Simulation summary

HSE06 on r2SCAN geometries gives heavily silicon-doped AlSb (F-43m, 1.1×10²¹ dopant atoms/cm³ on 6.25% of the aluminum sites) (periodic array of neutral dopants, at the undoped r2SCAN+rVV10 lattice, no spin-orbit coupling) (remark: not checked against measurements; unreliable, as the coarse k-mesh may polarize the carriers falsely; its carriers are neither clearly free nor bound) a total magnetization per dopant atom of 0.28 μB, a local magnetic moment of Si of 0.02 μB and a spin magnetic moment on the atoms coordinating Si of 0.05 μB. HSE06 on r2SCAN geometries gives InAlP2, P-4m2 phase, with 6.25% of P replaced by Si (1.4 × 10^21 cm^-3) (ordered alloy, periodic array of neutral dopants, at the undoped r2SCAN lattice, no spin-orbit coupling) (remark: not checked against measurements; unreliable, as the coarse k-mesh may polarize the carriers falsely; its carriers are neither clearly free nor bound) a total magnetization per dopant atom of 1 μB, a local magnetic moment of Si of 0.14 μB and a spin magnetic moment on the atoms coordinating Si of 0.13 μB. r²SCAN predicts that bulk AlN (P63mc) in which carbon occupies 6.25% of the aluminum positions (impurity density 3.0×10²¹ cm⁻³) (periodic array of neutral dopants, at the undoped r2SCAN lattice, site symmetry m, no spin-orbit coupling) (remark: not checked against measurements) has a total magnetization per dopant atom of 1 μB, a local magnetic moment of C of 0.46 μB and a spin magnetic moment on the atoms coordinating C of 0.09 μB. HSE06 on r2SCAN geometries gives β-Ga2O3 (C2/m) with Ta on 8.33% of the Ga sites (3.2×10²¹ cm⁻³) (periodic array of neutral dopants, site beside 6 O, at the undoped r2SCAN lattice, site symmetry m, no spin-orbit coupling) (remark: not checked against measurements; unreliable, as the coarse k-mesh may polarize the carriers falsely; dopant states pin the Fermi level, so the carrier count is an estimate) a total magnetization per dopant atom of 1.34 μB, a local magnetic moment of Ta of 0.96 μB and a spin magnetic moment on the atoms coordinating Ta of -0.01 μB. r²SCAN predicts that Pb-doped β-Ga2O3 (C2/m, 1.67% of Ga sites substituted, 6.3×10²⁰ cm⁻³) (periodic array of neutral dopants, site beside 6 O, at the undoped r2SCAN lattice, site symmetry m, no spin-orbit coupling) (remark: not checked against measurements; another form is close in energy, and other methods may prefer it) has a total magnetization per dopant atom of 1 μB, a local magnetic moment of Pb of 0.33 μB and a spin magnetic moment on the atoms coordinating Pb of 0.58 μB. TASK on r2SCAN+rVV10 geometries predicts that 2H-WSe2:F (P63/mmc, [F] = 3.2×10²⁰ cm⁻³, 1% of Se sites) (bulk layered crystal, periodic array of neutral dopants, at the undoped r2SCAN+rVV10 lattice, site symmetry m, no spin-orbit coupling) (remark: not checked against measurements; another form is close in energy, and other methods may prefer it) has a total magnetization per dopant atom of 1 μB, a local magnetic moment of F of 0.04 μB and a spin magnetic moment on the atoms coordinating F of 0.89 μB. LAK on r2SCAN geometries predicts that AlSb (F-43m) with Sn on 1.56% of the Al sites (2.7×10²⁰ cm⁻³) (periodic array of neutral dopants, at the undoped r2SCAN+rVV10 lattice, no spin-orbit coupling) (remark: not checked against measurements) has a total magnetization per dopant atom of 0.74 μB, a local magnetic moment of Sn of 0.08 μB and a spin magnetic moment on the atoms coordinating Sn of 0.26 μB. HSE06 on r2SCAN+rVV10 geometries predicts that 2H-MoS2:Cl (P63/mmc, [Cl] = 7.7×10²⁰ cm⁻³, 2.08% of S sites) (bulk layered crystal, periodic array of neutral dopants, at the undoped r2SCAN+rVV10 lattice, site symmetry m, no spin-orbit coupling) (remark: not checked against measurements; another form is close in energy, and other methods may prefer it) has a total magnetization per dopant atom of 1 μB, a local magnetic moment of Cl of 0.07 μB and a spin magnetic moment on the atoms coordinating Cl of 0.94 μB.